CsPb2MnBr8 (P-1, #2) was studied in r2SCAN+U+rVV10, where its average Bader charge of Cs equals 0.86 e, its average Bader charge of Pb equals 1.21 e, its average Bader charge of Mn equals 1.40 e and its average Bader charge of Br equals -0.58 e. Within r²SCAN, Ba4PtRe2O12 (C2/m, #12) is found to have an average Bader charge of Ba of 1.63 e, an average Bader charge of Pt of 0.92 e, an average Bader charge of Re of 3.04 e and an average Bader charge of O of -1.13 e.